C54 TiSi2 (Fddd), (100) surface, 3.6 Å film
functional: GGA-PBEsol
electron work function: 3.95 eV
observed: TiSi2 (Fddd): work function 3.95 eV